Simulation summary

[DFT-PBEsol] trigonal TaSiC2 (P3m1), P3m1 atomic arrangement with 38% mixed pairs: energy measured from that of the P3m1 ordering with an unlike-pair fraction of 25% = 46.04 meV/atom
[DFT-PBEsol] MgZnO2 (P3m1), P3m1 order with 12% unlike pairs: energy measured from that of the P3m1 ordering with an unlike-pair fraction of 25% = 1.460 meV/atom
[DFT (LDA)] trigonal ordered TiS1.25Se0.75 (P3m1), P3m1 atomic arrangement with 15% mixed pairs (remark: doubtful: it includes the strain energy of another functional's geometry): energy measured from that of the P3m1 ordering with an unlike-pair fraction of 25% = -7.527 meV/atom
[DFT-PBE] trigonal ordered Hg0.5Zn0.5Se (P3m1), P3m1 atomic arrangement with 12% mixed pairs: energy measured from that of the P3m1 ordering with an unlike-pair fraction of 25% = -1.111 meV/atom
[MACE-MPA-0 (machine-learned potential)] trigonal MgCd3Zn2O6 (P3m1), P3m1 atomic arrangement with 0% mixed pairs: energy measured from that of the P3m1 ordering with an unlike-pair fraction of 25% = -1.210 meV/atom
[MACE-MPA-0 (machine-learned potential)] MgCuO2 (P-6m2), P3m1 order with 50% unlike pairs: energy measured from that of the P3m1 ordering with an unlike-pair fraction of 25% = -48.95 meV/atom
[MACE-MPA-0+D3(BJ) (machine-learned potential)] trigonal PtSSe (P3m1), P3m1 atomic arrangement with 12% mixed pairs: energy measured from that of the P3m1 ordering with an unlike-pair fraction of 25% = -8.491 meV/atom
[SevenNet-l3i5 (machine-learned potential)] TiSiC2 (P63mc): energy measured from that of the P3m1 ordering with an unlike-pair fraction of 25% = 52.29 meV/atom
[PET-MAD-S 1.6 (machine-learned potential)] trigonal ordered HfSe1.5Te0.5 (P-3m1), P-3m1 atomic arrangement with 25% mixed pairs (remark: doubtful: it includes the strain energy of another functional's geometry): energy measured from that of the P3m1 ordering with an unlike-pair fraction of 25% = -0.593 meV/atom
[MACE-MPA-0+D3(BJ) (machine-learned potential)] trigonal ordered Ga0.375Al0.625As (P3m1), P3m1 atomic arrangement with 38% mixed pairs: energy measured from that of the P3m1 ordering with an unlike-pair fraction of 25% = 0.382 meV/atom
[DFT-PBEsol] trigonal ordered Cd0.5Zn0.5S (P3m1), P3m1 atomic arrangement with 38% mixed pairs: energy measured from that of the P3m1 ordering with an unlike-pair fraction of 25% = 0.080 meV/atom
[PBE+D3] trigonal In3GaAl2N6 (P3m1), P3m1 atomic arrangement with 12% mixed pairs (remark: doubtful: it includes the strain energy of another functional's geometry): energy measured from that of the P3m1 ordering with an unlike-pair fraction of 25% = -1.957 meV/atom
[DFT (LDA)] InGaP2 (P3m1), P3m1 order with 38% unlike pairs: energy measured from that of the P3m1 ordering with an unlike-pair fraction of 25% = -0.106 meV/atom
[DFT-PBE] trigonal ordered Ga0.5Al0.5N (P3m1), P3m1 atomic arrangement with 12% mixed pairs: energy measured from that of the P3m1 ordering with an unlike-pair fraction of 25% = -0.710 meV/atom
[DFT-HSE06] trigonal ordered Sn0.5Si0.5C (P3m1), P3m1 atomic arrangement with 38% mixed pairs (remark: doubtful: it includes the strain energy of another functional's geometry): energy measured from that of the P3m1 ordering with an unlike-pair fraction of 25% = -7.201 meV/atom
[MACE-MPA-0+D3(BJ) (machine-learned potential)] trigonal ordered In0.5Ga0.5N (P3m1), P3m1 atomic arrangement with 50% mixed pairs: energy measured from that of the P3m1 ordering with an unlike-pair fraction of 25% = -6.930 meV/atom
[PET-MAD-S 1.6 (machine-learned potential)] Ga4TeSe2S (P3m1), P3m1 order with 12% unlike pairs (remark: doubtful: it includes the strain energy of another functional's geometry): energy measured from that of the P3m1 ordering with an unlike-pair fraction of 25% = -0.554 meV/atom
[DFT-PBEsol] In2PAs (P3m1), P3m1 order with 38% unlike pairs: energy measured from that of the P3m1 ordering with an unlike-pair fraction of 25% = 0.077 meV/atom
[PBE+D3(BJ)] trigonal Ga4Te2SeS (P3m1), P3m1 atomic arrangement with 0% mixed pairs: energy measured from that of the P3m1 ordering with an unlike-pair fraction of 25% = -0.413 meV/atom
[DFT-r2SCAN] trigonal HfSSe (P-3m1), P-3m1 atomic arrangement with 25% mixed pairs (remark: doubtful: it includes the strain energy of another functional's geometry): energy measured from that of the P3m1 ordering with an unlike-pair fraction of 25% = -2.381 meV/atom
[revPBE] trigonal MoSiC2 (P3m1), P3m1 atomic arrangement with 38% mixed pairs (remark: doubtful: it includes the strain energy of another functional's geometry): energy measured from that of the P3m1 ordering with an unlike-pair fraction of 25% = 62.39 meV/atom
[PET-OMAD-S+D3(BJ) (machine-learned potential)] Al4TeSeS2 (P3m1), P3m1 order with 0% unlike pairs: energy measured from that of the P3m1 ordering with an unlike-pair fraction of 25% = 0.577 meV/atom
[PET-OMat-S (machine-learned potential)] trigonal Ga2NP (P3m1), P3m1 atomic arrangement with 38% mixed pairs: energy measured from that of the P3m1 ordering with an unlike-pair fraction of 25% = 9.316 meV/atom
[DFT-PBEsol] trigonal HfSiC2 (P3m1), P3m1 atomic arrangement with 38% mixed pairs (remark: doubtful: it includes the strain energy of another functional's geometry): energy measured from that of the P3m1 ordering with an unlike-pair fraction of 25% = 24.12 meV/atom